Calculated properties

Task: estimate the DFT (r2SCAN) result for NiRh$_4$Pd (P4/mmm).
Answer: mean Bader basin volume (Ni) 10.7 Å³, mean Bader basin volume (Rh) 14.0 Å³ and mean Bader basin volume (Pd) 14.3 Å³

Q: What does DFT (r2SCAN) give for Y$_6$Ru$_5$Pt (Immm)?
A: The mean Bader basin volume (Y) is 14.3 Å³, the mean Bader basin volume (Ru) is 24.8 Å³ and the mean Bader basin volume (Pt) is 27.2 Å³.

Q: What does r²SCAN+rVV10 give for C15H24N2O4 (P1)?
A: The mean Bader basin volume (C) is 8.8 Å³, the mean Bader basin volume (H) is 5.6 Å³, the mean Bader basin volume (O) is 16.3 Å³ and the mean Bader basin volume (N) is 12.1 Å³.

Task: estimate the DFT (r2SCAN) result for ZrVNi (Amm2).
Answer: mean Bader basin volume (Zr) 15.1 Å³, mean Bader basin volume (V) 14.3 Å³ and mean Bader basin volume (Ni) 16.4 Å³

Task: estimate the DFT (r2SCAN) result for Rb3H3As2O8 (P1).
Answer: mean Bader basin volume (Rb) 26.2 Å³, mean Bader basin volume (H) 1.3 Å³, mean Bader basin volume (As) 8.2 Å³ and mean Bader basin volume (O) 18.2 Å³

Task: estimate the DFT (r2SCAN) result for TlTiSbO$_6$ (P312).
Answer: mean Bader basin volume (Tl) 15.7 Å³, mean Bader basin volume (Ti) 6.8 Å³, mean Bader basin volume (Sb) 8.9 Å³ and mean Bader basin volume (O) 13.2 Å³

Task: estimate the DFT (r2SCAN) result for Ca$_4$Mg$_3$Au (P4/mmm).
Answer: mean Bader basin volume (Ca) 17.1 Å³, mean Bader basin volume (Mg) 41.6 Å³ and mean Bader basin volume (Au) 39.1 Å³

Task: estimate the DFT (r2SCAN) result for Sc$_2$CoP (Amm2).
Answer: mean Bader basin volume (Sc) 11.3 Å³, mean Bader basin volume (Co) 21.2 Å³ and mean Bader basin volume (P) 23.1 Å³

Task: estimate the DFT (r2SCAN) result for Zr7In3 (C2/m).
Answer: mean Bader basin volume (Zr) 20.1 Å³ and mean Bader basin volume (In) 27.7 Å³

Task: estimate the r²SCAN+rVV10 result for Ca$_8$As$_5$P (I$\bar{4}$).
Answer: mean Bader basin volume (Ca) 14.4 Å³, mean Bader basin volume (As) 38.9 Å³ and mean Bader basin volume (P) 37.2 Å³

Q: What does DFT (r2SCAN) give for ZrSi64 (P-43m)?
A: The mean Bader basin volume (Zr) is 14.8 Å³ and the mean Bader basin volume (Si) is 20.2 Å³.

Q: What does DFT (r2SCAN) give for Pd2Pt5B2 (P-1)?
A: The mean Bader basin volume (Pd) is 14.9 Å³, the mean Bader basin volume (Pt) is 17.3 Å³ and the mean Bader basin volume (B) is 5.5 Å³.

Task: estimate the DFT (r2SCAN) result for Mg$_8$AuSn$_2$ (Immm).
Answer: mean Bader basin volume (Mg) 8.6 Å³, mean Bader basin volume (Au) 59.1 Å³ and mean Bader basin volume (Sn) 56.5 Å³

Task: estimate the DFT (r2SCAN) result for Zr$_3$NiRh$_2$Al$_3$ (P$\bar{6}$2m).
Answer: mean Bader basin volume (Zr) 14.0 Å³, mean Bader basin volume (Ni) 24.6 Å³, mean Bader basin volume (Rh) 25.7 Å³ and mean Bader basin volume (Al) 10.8 Å³

Task: estimate the DFT (r2SCAN) result for Zr$_3$O$_2$ (R$\bar{3}$c).
Answer: mean Bader basin volume (Zr) 17.1 Å³ and mean Bader basin volume (O) 10.3 Å³

Task: estimate the DFT (r2SCAN) result for Sr$_5$YZn$_6$ (Cmmm).
Answer: mean Bader basin volume (Sr) 21.6 Å³, mean Bader basin volume (Y) 19.6 Å³ and mean Bader basin volume (Zn) 34.4 Å³

Q: What does DFT (r2SCAN) give for ZrNbFe$_2$ (Fm$\bar{3}$m)?
A: The mean Bader basin volume (Zr) is 13.5 Å³, the mean Bader basin volume (Nb) is 16.0 Å³ and the mean Bader basin volume (Fe) is 15.9 Å³.

Q: What does r²SCAN+U give for NiMnP$_2$O$_7$ (C2)?
A: The mean Bader basin volume (Ni) is 9.2 Å³, the mean Bader basin volume (Mn) is 10.6 Å³, the mean Bader basin volume (P) is 2.7 Å³ and the mean Bader basin volume (O) is 13.6 Å³.

Q: What does DFT (r2SCAN) give for NbCuZn11 (C2/m)?
A: The mean Bader basin volume (Nb) is 17.8 Å³, the mean Bader basin volume (Cu) is 12.8 Å³ and the mean Bader basin volume (Zn) is 13.8 Å³.

Task: estimate the DFT (r2SCAN) result for Y$_2$MgZn (P4/mmm).
Answer: mean Bader basin volume (Y) 20.5 Å³, mean Bader basin volume (Mg) 29.4 Å³ and mean Bader basin volume (Zn) 30.3 Å³

Q: What does DFT (r2SCAN) give for CsAgTiO$_3$ (C2/c)?
A: The mean Bader basin volume (Cs) is 34.9 Å³, the mean Bader basin volume (Ag) is 22.3 Å³, the mean Bader basin volume (Ti) is 7.8 Å³ and the mean Bader basin volume (O) is 16.1 Å³.

Task: estimate the r²SCAN+rVV10 result for Ba5CrN5 (C2/m).
Answer: mean Bader basin volume (Ba) 31.7 Å³, mean Bader basin volume (Cr) 7.6 Å³ and mean Bader basin volume (N) 18.0 Å³

Q: What does DFT (r2SCAN) give for BaMg$_9$Au$_3$ (C2/m)?
A: The mean Bader basin volume (Ba) is 29.0 Å³, the mean Bader basin volume (Mg) is 12.1 Å³ and the mean Bader basin volume (Au) is 48.4 Å³.

Task: estimate the r²SCAN+U result for Na$_6$MnO$_4$ (P6$_3$mc).
Answer: mean Bader basin volume (Na) 9.0 Å³, mean Bader basin volume (Mn) 11.6 Å³ and mean Bader basin volume (O) 20.6 Å³

Q: What does DFT (r2SCAN) give for Zr$_5$Pb$_3$Sb (P6$_3$/mcm)?
A: The mean Bader basin volume (Zr) is 17.8 Å³, the mean Bader basin volume (Pb) is 30.9 Å³ and the mean Bader basin volume (Sb) is 26.6 Å³.

Task: estimate the DFT (r2SCAN) result for Eu$_3$WO$_6$(BO$_3$) (P6$_3$).
Answer: mean Bader basin volume (Eu) 14.6 Å³, mean Bader basin volume (W) 9.2 Å³, mean Bader basin volume (B) 1.4 Å³ and mean Bader basin volume (O) 13.0 Å³

Q: What does DFT (r2SCAN) give for Ti$_2$Ni$_3$Zn$_2$ (R$\bar{3}$m)?
A: The mean Bader basin volume (Ti) is 10.0 Å³, the mean Bader basin volume (Ni) is 14.7 Å³ and the mean Bader basin volume (Zn) is 14.8 Å³.

Task: estimate the DFT (r2SCAN) result for ScVSi (P4/nmm).
Answer: mean Bader basin volume (Sc) 11.8 Å³, mean Bader basin volume (V) 12.5 Å³ and mean Bader basin volume (Si) 25.4 Å³

Q: What does r²SCAN+rVV10 give for CsPd2Cl5 (Pnma)?
A: The mean Bader basin volume (Cs) is 36.8 Å³, the mean Bader basin volume (Pd) is 19.9 Å³ and the mean Bader basin volume (Cl) is 27.3 Å³.

Q: What does DFT (r2SCAN) give for CaNb$_2$Ru$_3$ (P4/mmm)?
A: The mean Bader basin volume (Ca) is 13.0 Å³, the mean Bader basin volume (Nb) is 13.0 Å³ and the mean Bader basin volume (Ru) is 21.5 Å³.

Task: estimate the r²SCAN+U result for Na$_4$PuMo$_4$O$_{16}$ (I4$_1$/a).
Answer: mean Bader basin volume (Na) 8.7 Å³, mean Bader basin volume (Pu) 15.1 Å³, mean Bader basin volume (Mo) 10.2 Å³ and mean Bader basin volume (O) 16.3 Å³

Q: What does DFT (r2SCAN) give for YMgNi (P$\bar{6}$2m)?
A: The mean Bader basin volume (Y) is 17.6 Å³, the mean Bader basin volume (Mg) is 8.2 Å³ and the mean Bader basin volume (Ni) is 34.3 Å³.